Simulation summary

Formula	Case	Functional	Remark	Core-level Ti 2p3/2 binding-energy shift (relative to the substrate's own line) [eV]
clean (100)-oriented TiN surface	surface Ti atom (bonded to 5 N, and to Cl of the adsorbate; level with the adsorbate-free surface's top heavy atom; one of 4 alike) beside intact adsorbed TiCl4, coverage = 0.86/nm2	PBEsol ΔSCF on r2SCAN+rVV10 geometries	its lab check passed, but had no case like this	0.12